vanadium monotelluride (VTe) (Cmcm) by PBEsol+SOC -> computed band gap 0.00 eV
rubidium lithium molybdate (RbLiMoO4) (P31c), +0.5% biaxial strain in the (0001) plane by HSE06 -> out-of-plane strain normal to (0001) -0.251 %
Sb4Te2S (R-3m) by LDA -> enthalpy of formation -0.17 eV/atom
Hf2MoCo6Al3 (P4/mmm), +3.6% biaxial strain in the (001) plane by PBEsol -> total magnetic moment per atom 0.30 μB/atom